DFT results

At the r²SCAN level, LiRb2AsO4 [Cmc21] shows a C11 of 90.0 GPa, a C12 of 21.5 GPa, a C13 of 18.2 GPa, a C22 of 54.3 GPa, a C23 of 28.1 GPa and a C33 of 75.3 GPa.